Sc18Zr6TaAl15C32 (space group Cm); DFT (r2SCAN); volume per atom: 12.4 Å³/atom
Ni8Ir18Au (space group Immm); DFT (r2SCAN); rigidity modulus: 163 GPa; Young's modulus: 420 GPa